With DD-RSH-CAM, we obtain for Ar at an interstitial site in orthorhombic MgZnO2 (space group Pmc2_1, no. 26) (an ordered alloy) (remark: the guest may have taken a host atom's site) a shortest Ar–Mg bond length, q = +2 of 2.56 Å.